Simulation summary

MoC in P-6m2, vacancy-assisted Cd migration, substitutional on the C site, paired with a C vacancy, chemical potentials limited by the elemental phases or spontaneous vacancy formation, competing compounds neglected | optB86b-vdW on r2SCAN geometries (remark: the same calculation in r2SCAN missed its lab check; an upper bound; diffusion in real samples may be far faster) | activation energy for diffusion including vacancy formation in the molybdenum-rich limit: 3.55 eV | activation energy for diffusion including vacancy formation in the carbon-rich limit: 4.00 eV
CH2OH adsorbed on Mo(321) precovered with 3.6 N(CH3)2 per nm², 1.11 nm² cell | RPBE//rev-vdW-DF2 (remark: the same calculation in rev-vdW-DF2 missed its lab check on clean surfaces) | formation energy referenced to gas-phase CH₄, H₂O and H₂: 2.65 eV | ΔE_ads relative to the clean surface (positive = weaker adsorption): 1.67 eV
amorphous In-Ga-Zn-O (In:Ga:Zn = 3:1:1), In atom (neighbours O at 2.10, 2.11, 2.12, 2.22 and 2.26 Å; nearest metal Zn at 3.04 Å), pristine, quenched model 7 | r2SCAN ΔSCF (remark: not checked against measurements; a learned potential made the glass) | In 3d core-level binding energy shift relative to the In average in the defect-free film: 0.38 eV
O_i defect in amorphous In-Ga-Zn oxide, cation ratio In:Ga:Zn = 4:1:1, where, in charge state 0, a peroxide bond joins an O with 2.15 and 2.37 Å bonds to In and an O with 2.15, 2.28 and 2.38 Å bonds to In | hybrid DFT (HSE06) (remark: a learned potential made the glass; not checked against measurements, and a related check on crystals missed; a single hole may be bound too weakly; one site in one model; includes a lasting rearrangement of the glass) | defect correlation energy U_eff: -0.55 eV
reaction of adsorbed Ti(CH₃)Cl₃ with adsorbed SiI₃ to adsorbed Ti(CH₃)Cl₂ and adsorbed SiClI₃ on Si-terminated C49-TiSi₂(021) (axes a < c < b) | RPBE//rev-vdW-DF2 (remark: an adsorbed state has a lower form, perhaps behind a barrier; the surface itself rearranges; an adsorbate has partly split; DFT didn't follow the whole path) | reaction barrier referenced to the separately adsorbed reactants: 0.61 eV
clean Si(111)-2×2 with adatoms, reaction PCl3(g) → PCl2* + Cl* (dissociative adsorption; PCl2 goes to the Si adatom and Cl to the Si rest atom) at an adatom and the nearest rest atom (bare Si and bare Si), 1.54 nm² cell | transition-state theory on r2SCAN+rVV10 (remark: this method missed its lab check on barriers) | log10(rate/s⁻¹) per free site from the gas at 1 Torr, 400 °C: 2.9 | log10(rate/s⁻¹) per free site from the gas at 1 Torr, 600 °C: 2.5 | log10(rate/s⁻¹) per free site from the gas at 1 Torr, 800 °C: 2.3 | log10(rate/s⁻¹) per free site from the gas at 1 Torr, 1000 °C: 2.2 | log10 of the surface reaction rate constant in s⁻¹, starting from the adsorbed state, at 400 °C: 10.0 | log10 of the surface reaction rate constant in s⁻¹, starting from the adsorbed state, at 600 °C: 10.4
interstitial Ru in amorphous Sc₂O₃, charge state q = +1, electron chemical potential at midgap, average over the cells' most stable sites | DD-PBE0 on r2SCAN geometries (remark: not checked against measurements; a learned potential made the glass) | solution energy relative to a free Ru atom: -2.99 eV
aqueous oxidation of the Si-Ge bond in SiH₃-GeH₃, a cluster model of SiGe, by peracetic acid with HF, 3 extra waters included explicitly, relative to the preassociated etchant at 1 M, single-step oxidation path | ωB97M-V/C-PCM//B3LYP-D4 (remark: this method missed its lab check; ωB97M-V's barriers for Ge and SiGe are far above those from measured etch rates) | Gibbs free energy barrier at 25 °C (largest rise from the reactants or any preceding minimum): 124.6 kJ/mol | per-bond log10 TST rate (rate in s⁻¹) for 1 M preassociated etchant at T = 25 °C: -9.0
slab model of the orthorhombic Pca21 Hf₀.₅Zr₀.₅O₂ (010) surface (free-standing, 6 cation layers), polar axis: c, ordering: alternate Hf and Zr planes, adsorbate loading per face: 3 H₂O per 27 Å² | HSE06 on r2SCAN+rVV10 geometries (remark: not checked against measurements) | E − E_ref (ref.: bulk monoclinic P21/c with isolated H₂O at 0 K): -26.8 meV per cation
amorphous ternary oxide containing gallium and zinc in a mole ratio of 5 to 1, O atom (bonded to 3 Ga; 2.81 Å from the defect) at interstitial H (charge -1; as H on metal; nearest metals Ga at 1.6 Å, Ga at 1.6 Å, Ga at 2.9 Å, Ga at 3.0 Å and Ga at 3.3 Å) | DFT (r2SCAN) (remark: such values missed their lab check; a learned potential made the glass; usually not the lowest form at this charge) | oxygen-17 quadrupolar coupling C_Q: 6.03 MHz | η (EFG): 0.18
SiO₂(101) (α-cristobalite, 4.9 single silanols/nm²), band of the O-H stretch of hydrogen-bonded OH bonded to Si (the lower in wavenumber of 2 such; one mode per cell) at the reacting site after the step O-Hf(C5H5)(NMe2)2* → O-HfH(C5H5)(NMe2)* + MeN=CH2 (earlier: HfCp(NMe2)3 binds at O-H and loses NMe2 as HNMe2), A_cell = 1.6 nm² | DFT-PBEsol (remark: such values missed their lab check in r2SCAN+rVV10; the product may have lower forms) | wave number (harmonic): 3248 cm^-1
Si dangling bond (backed by two Si and one O) with added SH near the interface of SiO2 on Si0.75Ge0.25(001) strained to Si, z = 0.8 Å into Si₀.₇₅Ge₀.₂₅, with z = 0 at interface 2 | DFT (r2SCAN) (remark: one site in one model; the site was built around H, so may be tight; a lower structure may be missing; not checked against measurements) | SH binding energy (positive = bound) vs. the free radical, charge state 0 before and after: 1.57 eV | binding energy of SH (positive for bound) referenced to the free SH radical, EF at the valence-band maximum of Si₀.₇₅Ge₀.₂₅: 1.51 eV | Eb (>0 bound, free SH radical reference) at midgap EF of Si₀.₇₅Ge₀.₂₅: 1.57 eV | Eb (positive = bound) vs. free SH radical, EF = E_CBM of Si₀.₇₅Ge₀.₂₅: 1.57 eV